Computed values

We ran DFT-PBEsol on HT-clinoenstatite MgSiO3 (at p = 2.5 GPa) and found that its ΔH relative to Cm is -304.1 meV atom⁻¹.